Calculated properties

| Crystal | Symmetry | Case | Theory | Remark | Result |
|---|---|---|---|---|---|
| interstitial H near the a-HfO₂/a-In₃GaZn₂O₈ interface | - | 6.3 Å into the amorphous In3GaZn2O8 from interface 1, bonded to 1 O at charge +1, bonded to 2 In at charge -1 | TASK | one site in one model; a metastable level in HSE06; the glass itself may hold the carrier; its depth differs with its charge; the same calculation in HSE06 missed its lab check | thermodynamic charge-state transition energy (0/-1) measured from the valence band top of amorphous In₃GaZn₂O₈ 0.52 eV |
| amorphous Ga-Zn-O with Ga:Zn = 1:1 | - | Zn atom (bonded to 4 O; 2.92 Å from the defect) at an O vacancy holding one H (charge -1; as H on metal; the missing O was bonded to 2 Ga and 2 Zn; nearest metals Ga at 1.3 Å, Zn at 1.8 Å, Zn at 2.1 Å, Zn at 3.2 Å and Zn at 3.4 Å) | HSE06 on r2SCAN geometries | such values missed their lab check; a learned potential made the glass; metals trap two of the electrons, and in HSE06 such forms are almost never as stable as charge +1 | QCC C_Q for Zn-67 -30.7 MHz |
| gas-phase DEA pathway from InCl₂(NH₂) to the fragment anion NH₂⁻ and its neutral counterpart InCl₂ | - | - | PBE0-D3(BJ)//ωB97X-D3(BJ) | not checked against measurements | thermochemical threshold at 0 K 2.24 eV |
| reaction cyclo[CCHCHCHCH]* → CHCHCHCHC* on Si-terminated tetragonal MoSi2(112) | - | - | r2SCAN+rVV10//rev-vdW-DF2 | the same calculation in rev-vdW-DF2 missed its lab check; the barrier may be too low, as DFT didn't follow the whole path | intrinsic activation energy of the surface step, from the adsorbed reactant 0.77 eV |
| CH₃NH₂ adsorbed on the Ni/Si-terminated NiSi(111) surface | - | - | rev-vdW-DF2 | - | ZPE change on adsorption 0.09 eV; q_ads (Bader) -0.01 e; work-function difference between the surface with and without the adsorbate, one adsorbate per 1.16 nm² -1.05 eV; maximum harmonic vibrational wavenumber of the adsorbate 3310 1/cm |
| reaction Cu(CH3C(O)CHC(CH2)O)(acac)* → Cu(acac)* + CH3C(O)CHC(CH2)O* on Al-terminated θ-CuAl2(001) | - | acac: acetylacetonate | r2SCAN+rVV10//rev-vdW-DF2 | the same calculation in rev-vdW-DF2 missed its lab check; the surface itself rearranges; a bond is so stretched that an adsorbate may be little more than its pieces | intrinsic activation energy of the surface step, from the adsorbed reactant 0.52 eV |
| ligand redistribution MoO₂F₂(g) + BH₃(g) → MoH(O)₂F(g) + BH₂F(g) | - | - | ωB97X-D3(BJ) | - | d(Mo-F) for the reacting bond of reactant 1 1.84 Å; BO_Mayer(Mo–F) of the reacting bond in reactant 1 0.82; Hirshfeld charge of Mo in the first reactant 1.10 e; R_B–H (reacting bond in reactant 2) 1.20 Å; Mayer bond order in reactant 2 of the B–H bond involved in the reaction 0.98; Hirshfeld charge on B in the second reactant 0.18 e |
| In-Ga-Zn oxide (amorphous, 2:3:1 metal atomic ratio) | - | O atom (neighbours Ga at 1.90 Å (which has 5 O), In at 2.16 Å (5 O), In at 2.17 Å (6 O); 3.92 Å from the defect) at an O vacancy (charge 0; the missing O was bonded to 1 In and 2 Ga; nearest metals Ga at 1.4 Å, Ga at 1.7 Å, In at 2.3 Å, Ga at 3.5 Å and Zn at 3.6 Å) | HSE06 on r2SCAN geometries | such values missed their lab check; a learned potential made the glass; the sign means little, as η is near 1 | ¹⁷O quadrupole coupling C_Q (eQV_zz/h) 3.16 MHz; electric-field-gradient (EFG) asymmetry η 0.99 |
| alpha-GaN | - | Mn at the Ga position (MnGa), charge -1, 5 unpaired electrons, no free-carrier scattering, 1e20 defects/cm³ | PBEsol (partly with r2SCAN force constants) + T-matrix and Boltzmann transport | the same calculation in r2SCAN missed its lab check on dopants that give free carriers; the defect's scattering is probably a little low; leaves out scattering by the defect's spin or reorientation | average phonon-defect relaxation rate 1/τ at 1 THz, force-constant change only 0.047 ns⁻¹; average phonon-defect relaxation rate 1/τ at 1.5 THz, force-constant change only 0.24 ns⁻¹; average phonon-defect relaxation rate 1/τ at 2 THz, force-constant change only 0.83 ns⁻¹; average phonon-defect relaxation rate 1/τ at 3 THz, force-constant change only 7.2 ns⁻¹; average phonon-defect relaxation rate 1/τ at 4 THz, force-constant change only 64 ns⁻¹; average phonon-defect relaxation rate 1/τ at 6 THz, force-constant change only 42 ns⁻¹ |
| hydroxylated α-Al2O3(0001), with 15.3 bridging OH per nm² | - | band of the antisymmetric C-H stretch of CH3 bonded to Si (6 modes per cell) at the reacting site after the step O-H* + SiMe3Cl → O-SiMe3* + HCl, 1.4 nm² cell | GGA-PBEsol | not checked against measurements; the product may have lower forms; rough, from few k-points | infrared band strength per cell, summed over the two in-plane axes 50 km/mol |
| H₃PO₄-induced splitting of Ga(OH)₂(H₂O)-OGa(OH)₂(H₂O) (Ga₂O₃ model cluster) at its Ga–O bond under aqueous conditions | - | 3 further explicit waters, etchant at 1 mol/L, a path on which the metal first binds the new group | ωB97M-V/SMD//B3LYP-D4 | this method missed its lab check; the change with temperature is unreliable; the metal has fewer neighbors than in many solids, so may react far more easily than its film; the metal may hold too few waters; ωB97M-V's barriers on metals are below measured ones; forms with a further bridge, which can be much lower, were left out | free energy of activation ΔG_act (80 °C, max. rise from reactants or any prior minimum) 35.5 kJ mol⁻¹; log10 k (Eyring, per bond, k in s⁻¹, 80 °C, 1 M etchant) 7.6; free energy of activation ΔG_act (160 °C, max. rise from reactants or any prior minimum) 40.6 kJ mol⁻¹; log10 k (Eyring, per bond, k in s⁻¹, 160 °C, 1 M etchant) 8.1 |
| LuPdAl | No. 189 | r2SCAN structure | GGA-PBEsol | - | ρλ along the a axis at constant λ 18.8 ×10⁻¹⁶ Ω m²; (ρ₀λ)_c, constant mean free path 7.85 ×10⁻¹⁶ Ω m²; ρ·λ (constant-MFP model, with ρ taken as 3/Tr σ) 12.8 ×10⁻¹⁶ Ω m² |
| Si(110) at 1 ML H coverage (one H on every top-layer Si) | - | reaction Si-H* + SiHCl3 → Si-SiCl3* + H2, 1.25 nm² cell, gas at 10 Pa | transition-state theory on ωB97M-V//r2SCAN+rVV10 | r2SCAN+rVV10 missed its lab check on sticking probabilities; with estimated vibrations | log10 of the site-normalized net reaction rate in s⁻¹ at 150 °C, with competing channels neglected -30.9; log10 of the site-normalized net reaction rate in s⁻¹ at 250 °C, with competing channels neglected -25.0; log10 of the site-normalized net reaction rate in s⁻¹ at 350 °C, with competing channels neglected -21.0; log10 of the site-normalized net reaction rate in s⁻¹ at 450 °C, with competing channels neglected -18.0 |
| an intermediate of the gas-phase ligand exchange InF3 + Al(CH3)2Cl → InClF2 + Al(CH3)2F | - | singlet, with both the old and the new bonds | ωB97X-D3(BJ) | - | aluminum–fluorine distance for the bond that the reaction forms 1.80 Å; MBO(Al–F) for the bond formed during the reaction 0.65 |
| gas-phase reaction Hf(CH2tBu)(NMe2)3 → Hf(NMe2)3 + CH2tBu | - | - | a collision-limit estimate on ωB97M-V//PBE0-D3(BJ) | not checked against measurements | log₁₀ of the upper-bound high-pressure-limit rate coefficient in s⁻¹ at 200 °C -15.8; log₁₀ of the upper-bound high-pressure-limit rate coefficient in s⁻¹ at 300 °C -9.5; log₁₀ of the upper-bound high-pressure-limit rate coefficient in s⁻¹ at 400 °C -5.0 |
| O interstitial in an electrode/dielectric/electrode stack of amorphous HfO₂ between Ti₃AlC(001) | - | 1.8 Å from the electrode's outer plane at interface 2, 7.2×10¹³ per cm² | HSE | one site in one model; run without spin; not checked against measurements | formation energy at the Fermi energy of the electrode, using the O₂ molecule as the chemical potential reference -5.28 eV |